Task: estimate the harmonic free energies on rev-vdW-DF2 result for PF3/RuAl(100) adlayer system with Al termination (1.07 nm² cell) (remark: not checked against measurements; rough, and ignores reactions; a lower bound, as no denser layer was counted).
Answer: equilibrium areal density of the adsorbate at 200 °C and a PF3 pressure of 10 Pa 2.8 per nm²

Task: estimate the harmonic free energies on RPBE//rev-vdW-DF2 result for an adlayer of NH3 on Si-terminated IrSi(011) (axes b < a < c) (1.57 nm² cell) (remark: not checked against measurements; rough, and ignores reactions).
Answer: equilibrium areal density of the adsorbate at 200 °C and a NH3 pressure of 10 Pa 0.0 per nm², equilibrium areal density of the adsorbate at 300 °C and a NH3 pressure of 10 Pa 0.0 per nm² and equilibrium areal density of the adsorbate at 400 °C and a NH3 pressure of 10 Pa 0.0 per nm²

Q: What does harmonic free energies on optB88-vdW//rev-vdW-DF2 give for an adlayer of atomic O on Ni/Si-terminated NiSi(010) (axes b < a < c) (1.16 nm² cell) (remark: not checked against measurements; rough, and ignores reactions; a lower bound, as no denser layer was counted)?
A: The equilibrium areal density of the adsorbate at 200 °C and an O2 pressure of 10 Pa is 17.3 per nm², the equilibrium areal density of the adsorbate at 300 °C and an O2 pressure of 10 Pa is 17.3 per nm² and the equilibrium areal density of the adsorbate at 400 °C and an O2 pressure of 10 Pa is 17.3 per nm².

Q: What does harmonic free energies on rev-vdW-DF2 give for an adlayer of NH3 on Al-terminated Al3Ta(110) (1.4 nm² cell) (remark: not checked against measurements; rough, and ignores reactions)?
A: The equilibrium areal density of the adsorbate at 200 °C and a NH3 pressure of 10 Pa is 0.0 per nm², the equilibrium areal density of the adsorbate at 300 °C and a NH3 pressure of 10 Pa is 0.0 per nm² and the equilibrium areal density of the adsorbate at 400 °C and a NH3 pressure of 10 Pa is 0.0 per nm².

Q: What does harmonic free energies on RPBE//rev-vdW-DF2 give for NO on CoSi2(110) with mixed Co/Si termination (1.21 nm² cell) (remark: not checked against measurements; rough, and ignores reactions)?
A: The equilibrium areal density of the adsorbate at 200 °C and a NO pressure of 10 Pa is 6.6 per nm², the equilibrium areal density of the adsorbate at 300 °C and a NO pressure of 10 Pa is 6.6 per nm² and the equilibrium areal density of the adsorbate at 400 °C and a NO pressure of 10 Pa is 3.3 per nm².

Task: estimate the harmonic free energies on r2SCAN+rVV10//rev-vdW-DF2 result for an adlayer of atomic Br on Si-terminated HfSi(210) (axes b < c < a) (1.07 nm² cell) (remark: not checked against measurements; rough, and ignores reactions).
Answer: equilibrium areal density of the adsorbate at 200 °C and a Br2 pressure of 10 Pa 8.4 per nm², equilibrium areal density of the adsorbate at 300 °C and a Br2 pressure of 10 Pa 7.5 per nm² and equilibrium areal density of the adsorbate at 400 °C and a Br2 pressure of 10 Pa 7.5 per nm²

Task: estimate the harmonic free energies on optB88-vdW//rev-vdW-DF2 result for an adlayer of NH3 on Si/Ti-terminated Ti5Si3(0001) (1.44 nm² cell) (remark: not checked against measurements; rough, and ignores reactions).
Answer: equilibrium areal density of the adsorbate at 200 °C and a NH3 pressure of 10 Pa 0.7 per nm², equilibrium areal density of the adsorbate at 300 °C and a NH3 pressure of 10 Pa 0.0 per nm² and equilibrium areal density of the adsorbate at 400 °C and a NH3 pressure of 10 Pa 0.0 per nm²

Q: What does harmonic free energies on RPBE//rev-vdW-DF2 give for CO/Mo5Si3(110) adlayer system with Si termination (1.01 nm² cell) (remark: not checked against measurements; rough, and ignores reactions)?
A: The equilibrium areal density of the adsorbate at 200 °C and a CO pressure of 10 Pa is 1.0 per nm², the equilibrium areal density of the adsorbate at 300 °C and a CO pressure of 10 Pa is 0.0 per nm² and the equilibrium areal density of the adsorbate at 400 °C and a CO pressure of 10 Pa is 0.0 per nm².

Task: estimate the harmonic free energies on rev-vdW-DF2 result for an adlayer of NH3 on Ni(111) (0.85 nm² cell) (remark: not checked against measurements; rough, and ignores reactions).
Answer: equilibrium areal density of the adsorbate at 200 °C and a NH3 pressure of 10 Pa 0.0 per nm², equilibrium areal density of the adsorbate at 300 °C and a NH3 pressure of 10 Pa 0.0 per nm² and equilibrium areal density of the adsorbate at 400 °C and a NH3 pressure of 10 Pa 0.0 per nm²

Task: estimate the harmonic free energies on r2SCAN+rVV10//rev-vdW-DF2 result for an atomic Br adlayer on the Sc/Si-terminated ScSi(010) surface (c < a < b) (1.16 nm² cell) (remark: not checked against measurements; rough, and ignores reactions).
Answer: equilibrium areal density of the adsorbate at 200 °C and a Br2 pressure of 10 Pa 6.9 per nm², equilibrium areal density of the adsorbate at 300 °C and a Br2 pressure of 10 Pa 6.9 per nm² and equilibrium areal density of the adsorbate at 400 °C and a Br2 pressure of 10 Pa 6.9 per nm²

Task: estimate the harmonic free energies on RPBE//rev-vdW-DF2 result for an adlayer of atomic N on Mo/Si-terminated tetragonal MoSi2(110) (1.25 nm² cell) (remark: not checked against measurements; rough, and ignores reactions; a lower bound, as no denser layer was counted).
Answer: equilibrium areal density of the adsorbate at 200 °C and a N2 pressure of 10 Pa 2.4 per nm²

Q: What does harmonic free energies on optB88-vdW//rev-vdW-DF2 give for an adlayer of AlF on Ir(111) (1.03 nm² cell) (remark: not checked against measurements; rough, and ignores reactions)?
A: The equilibrium areal density of the adsorbate at 200 °C and an AlF pressure of 10 Pa is 13.6 per nm², the equilibrium areal density of the adsorbate at 300 °C and an AlF pressure of 10 Pa is 11.6 per nm² and the equilibrium areal density of the adsorbate at 400 °C and an AlF pressure of 10 Pa is 11.6 per nm².